First-principles data

DFT (PBEsol) predicts that substitutional lithium on the aluminum site in w-AlN (charge state 0, 2 unpaired spins) (remark: its small supercell probably lowers the symmetry; rough, as its electronic state depends on the k-points; sensitive to a small gap between the defect's levels) has a stretching force constant between Li and N (the nearest N) of 2.5 eV/Å², a stretching force constant between Li and N (the 2nd nearest N) of 0.8 eV/Å² and a stretching force constant between Li and N (the 3rd to 4th nearest N) of 0.6 eV/Å².

DFT (PBEsol) predicts that the lithium interstitial in beta-Si$_3$N$_4$ (charge state +1) (remark: rough, as an atom is too loosely held to be harmonic) has a stretching force constant between Li and N (the 6 nearest N) of -0.8 eV/Å².